r2SCAN+rVV10 predicts that a T-phase (P42/nmc) ZrO2 (100) film with 8 layers of metal ions and vacuum on both sides (1 adsorbed NH3 per face per 37 Å² surface unit cell, indices based on a 3.6 × 3.6 × 5.2 Å unit cell) (remark: the same calculation in HSE06 missed its lab check; it may have no barrier to the lower form; sensitive to the arrangement of H; only metastable; the k-mesh can miss a band edge) has an IP (bulk VBM, higher-vacuum-level side) of 7.33 eV and an ionization energy from the bulk VBM at the surface with the lower vacuum level of 6.39 eV.
one-shot HSE06 on r2SCAN+rVV10 orbitals and geometries predicts that a free-standing (010) film of 6 cation layers cut from monoclinic (P21/c) Hf0.5Zr0.5O2 (Hf and Zr in alternate planes, with 2 HCl taken up on each face per 27 Å² cell) (remark: not checked against measurements; sensitive to the arrangement of H; the k-mesh can miss a band edge) has a two-surface average ionization energy (IE) of 8.54 eV, a χ (mean of both faces) of 3.75 eV and a theoretical bandgap energy (counting any surface states) of 4.8 eV.
one-shot HSE06 on r2SCAN+rVV10 orbitals and geometries predicts that a substrate-free HfO2 film 4 cation layers thick, cut parallel to the (001) plane of the antipolar Pbca crystal (indexed with a = 10.0 Å, b = 5.2 Å, c = 5.0 Å, no adsorbates) (remark: this method missed its lab check; the k-mesh can miss a band edge) has an ionisation energy I from bulk Ev (mean of top and bottom faces) of 7.52 eV.